DFT results

At the PET-MAD-S 1.6 (machine-learned potential) level, Ba2 Bi1 F2 Sb1 Zn2 (No. 99) shows a frequency of the lowest Γ-point optical mode (negative values denote imaginary frequencies) of 49.26 cm-1. According to PBE0, B1 Br2 K1 Mg1 O3 Zn1 (No. 146) has a frequency of the lowest Γ-point optical mode (negative values denote imaginary frequencies) of 37.63 cm-1. According to PBEsol, CsNaTa2O6 (cesium sodium tantalum oxide) (No. 225) has a frequency of the lowest Γ-point optical mode (negative values denote imaginary frequencies) of -106.4 cm-1, an average ε_∞ of 5.858, an isotropically averaged refractive index n(λ → ∞) of 2.420 and an optical birefringence (extraordinary minus ordinary) of 0.000. According to GFN1-xTB (tight binding), TiSe2 (titanium selenide) (No. 60) (remark: doubtful: it relaxed to a cell whose proportions differ from the given one's by over 8%) has a frequency of the lowest Γ-point optical mode (negative values denote imaginary frequencies) of 41.90 cm-1. At the PET-OMat-S (machine-learned potential) level, CaLa2Te3 (calcium lanthanum telluride) (No. 164) shows a frequency of the lowest Γ-point optical mode (negative values denote imaginary frequencies) of 68.70 cm-1. According to r2SCAN, As2 In1 P2 Sb3 (No. 8) (in the unit cell of InGa3P2As2) has a frequency of the lowest Γ-point optical mode (negative values denote imaginary frequencies) of 30.68 cm-1. According to PBEsol, RbInS2 (rubidium indium sulfide) (No. 119) has a frequency of the lowest Γ-point optical mode (negative values denote imaginary frequencies) of 65.40 cm-1, an average ε_∞ of 4.979, an isotropic average of the lattice thermal conductivity tensor at 300 K of 2.244 W m-1 K-1, a κ_L perpendicular to c at 300 K of 2.734 W m-1 K-1, a c-axis component of the lattice thermal conductivity tensor at 300 K of 1.265 W m-1 K-1 and an isotopically pure lattice thermal conductivity κ_pure at 300 K, averaged over x, y and z of 2.258 W m-1 K-1. At the SevenNet-0 (machine-learned potential) level, CuPt7Ge2 (copper platinum germanide) (No. 8) shows a frequency of the lowest Γ-point optical mode (negative values denote imaginary frequencies) of 32.68 cm-1. At the r2SCAN+rVV10 level, As2 Ge2 Te5 (No. 164) shows a frequency of the lowest Γ-point optical mode (negative values denote imaginary frequencies) of -75.00 cm-1. At the MACE-MPA-0 (machine-learned potential) level, the Mo-Ir compound MoIr (No. 65) shows a frequency of the lowest Γ-point optical mode (negative values denote imaginary frequencies) of -74.08 cm-1. According to r2SCAN+D3(BJ), Br3 Te1 (No. 8) has a frequency of the lowest Γ-point optical mode (negative values denote imaginary frequencies) of 30.86 cm-1. At the r2SCAN level, S3 Sb1 Sc3 (No. 8) shows a frequency of the lowest Γ-point optical mode (negative values denote imaginary frequencies) of 45.15 cm-1. According to MACE-MPA-0 (machine-learned potential), the Pt-Au compound Pt5Au (No. 65) has a frequency of the lowest Γ-point optical mode (negative values denote imaginary frequencies) of 82.22 cm-1. At the r2SCAN level, Sr2Pt3Ge (strontium platinum germanide) (No. 166) shows a frequency of the lowest Γ-point optical mode (negative values denote imaginary frequencies) of 66.93 cm-1. At the Stillinger-Weber (force field) level, Cd3 Hg1 S2 Te2 (No. 156) shows a frequency of the lowest Γ-point optical mode (negative values denote imaginary frequencies) of 36.48 cm-1. According to PBEsol, Sr2CoAuC (strontium cobalt gold carbide) (No. 123) has a frequency of the lowest Γ-point optical mode (negative values denote imaginary frequencies) of 29.71 cm-1. According to r2SCAN, Zn2SSe (Pmn21) has a frequency of the lowest Γ-point optical mode (negative values denote imaginary frequencies) of 66.10 cm-1, an isotropic average of the lattice thermal conductivity tensor at 300 K of 16.95 W m-1 K-1 and an isotopically pure lattice thermal conductivity κ_pure at 300 K, averaged over x, y and z of 17.80 W m-1 K-1. At the PBEsol level, Co2HfGa (P4/mmm) (+3% biaxial strain in the (001) plane, other dimensions held) shows a frequency of the lowest Γ-point optical mode (negative values denote imaginary frequencies) of 99.54 cm-1. According to r2SCAN, the Ag-Ir-Cu compound Ag4IrCu (No. 97) has a frequency of the lowest Γ-point optical mode (negative values denote imaginary frequencies) of 33.55 cm-1. According to HSE06, ThCr2Si2-type LaNi2As2 (+1.5% equibiaxial strain in (001)) has a frequency of the lowest Γ-point optical mode (negative values denote imaginary frequencies) of 23.67 cm-1. At the HSE06 level, Hg4 Mg2 S1 Se5 (No. 8) (-0.75% equibiaxial strain in (100)) shows a frequency of the lowest Γ-point optical mode (negative values denote imaginary frequencies) of 25.98 cm-1. According to SOGGA, As1 Nb1 O6 Sn1 (No. 149) has a frequency of the lowest Γ-point optical mode (negative values denote imaginary frequencies) of -121.1 cm-1. According to PBEsol, Ge1 Rh1 Si2 Sr1 (No. 107) has a frequency of the lowest Γ-point optical mode (negative values denote imaginary frequencies) of 119.8 cm-1, a phonon-limited basal-plane resistivity at 300 K of 32.88 μΩ-cm, a c-axis electron-phonon resistivity at 300 K of 27.45 μΩ-cm, an electron-phonon interaction constant lambda of 0.490 and an electronic mean free path ℓ at 300 K of 6.569 nm. According to HSE06, Mg1 Pb3 Se2 Te2 (No. 160) (in the unit cell of Pb3CdSe2Te2) has a frequency of the lowest Γ-point optical mode (negative values denote imaginary frequencies) of 34.07 cm-1.